HgSnSe2 (#160), isolated sheet, 2L by rev-vdW-DF2 (remark: doubtful) => valence band maximum below the vacuum level 4.6 eV